First-principles data

Ho3Rh2In4 (P-6) / r²SCAN+rVV10 / bulk modulus 94 GPa
zircon-type TmVO4 / DFT-r2SCAN / bulk modulus 153 GPa
Ba2NiRuO6 (Fm-3m, #225) / DFT-r2SCAN / bulk modulus 145 GPa
Mg2HgS3 (Cmc2_1, #36) / DFT-r2SCAN / bulk modulus 59 GPa
LuBeGe (P-6m2) / DFT-r2SCAN / bulk modulus 100 GPa
InSbS3 (Pnma, #62) / r²SCAN+rVV10 / bulk modulus 36 GPa
LiZnAsO4 (Imma, #74) / DFT-r2SCAN / bulk modulus 120 GPa
NaSrVF6 (P2_12_12_1, #19) / r²SCAN+U / bulk modulus 38 GPa
orthorhombic perovskite SrTcO3 (Pnma, #62) / DFT-r2SCAN / bulk modulus 187 GPa
CoPtSn4 (P4/mmm, #123) / DFT-r2SCAN / bulk modulus 106 GPa
LaPtSn (P-62m) / r²SCAN+rVV10 / bulk modulus 106 GPa
LiHg2 (I4/mmm, #139) / DFT-r2SCAN / bulk modulus 35 GPa
α-KNO3 / DFT-r2SCAN / bulk modulus 20 GPa
Ba2Au3Si (Imm2, #44) / r²SCAN+rVV10 / bulk modulus 58 GPa
DyZrSn (I4/mmm, #139) / DFT-r2SCAN / bulk modulus 78 GPa
Nb5GaSb2 (I4/mcm, #140) / DFT-r2SCAN / bulk modulus 174 GPa
Mg2CdTeS2 (Cmc21) / r²SCAN+rVV10 / bulk modulus 53 GPa
Ni2GeO4 (Pnma, #62) / r²SCAN+U / bulk modulus 151 GPa; vs experimental value: Ni2GeO4 (Fd-3m): bulk modulus 203 GPa
Y3HfN4 (C2/m, #12) / DFT-r2SCAN / bulk modulus 194 GPa
LiTbSe2 (R-3m, #166) / DFT-r2SCAN / bulk modulus 44 GPa
Sc5Ir4Si10 (P4/mbm, #127) / DFT-r2SCAN / bulk modulus 153 GPa
BaNiN (Pnma) / DFT-r2SCAN / bulk modulus 62 GPa
Al2Te3 (Cc, #9) / r²SCAN+rVV10 / bulk modulus 31 GPa
Ag2HgSI2 (Cmc2_1, #36) / DFT-r2SCAN / bulk modulus 26 GPa